DFT results

Crystal	Space group	Case	Functional	Remark	¹⁴N Fermi contact hyperfine constant [MHz]	¹⁴N dipolar HFCC A_dip (A∥ = A_iso + 2A_dip) [MHz]	e²Qq/h (¹⁴N) [MHz]	Voronoi spin population of the atom [electrons]
h-BN	-	H–C complex (Hᵢ–C_N), at the measured lattice, charge -1, spin 1/2, about C3v symmetry, nucleus: N with 3 B at 1.43 to 1.45 Å, 3.02 Å from the atom with the most spin, mean of 6 alike	DD-PBE0 on HSE06 geometries	this charge is never the stable one	-1.15	0.10	-0.31	0.000
θ-Al₂O₃	C2/m, monoclinic	Si–N complex (Si_Al–N_O), charge +1, spin 1/2, on the Al site with 4 O at a mean 1.77 Å and the O site with 3 Al at a mean 1.79 Å, about C1 symmetry, nucleus: N with 1 Si at 1.72 Å and 2 Al at 1.86 to 1.97 Å, part of the defect and with the most spin	PBEsol on HSE06 geometries	-	19.2	35.1	4.28	0.732